DFT results

Q: What does hybrid DFT (HSE06) give for CdS (P6_3mc, No. 186)?
A: The computed smallest direct gap is 2.158 eV.
In the lab, CdS (sphalerite, F-43m) shows a band gap of 2.42 eV (298 K).

Q: What does hybrid DFT (HSE06) give for WB2 (Cmmm, No. 65)?
A: The density of states within about 0.4 eV of the Fermi level is 0.373 states/eV per atom and the highest zone-centre vibration of the computed cell is 886.5 cm⁻¹.

Q: What does DFT (PBEsol) give for CrCdGaF6 (P312, No. 149) (remark: doubtful: two programs disagree under PBEsol)?
A: The hole mass (harmonic mean over directions) is 2.182 m_e.

Q: What does DFT (PBEsol) give for Rb2YScSe4 (P2/m, No. 10) (+1.2% uniaxial strain along [001]) (remark: without LO-TO splitting)?
A: The top optical phonon is 244 cm⁻¹.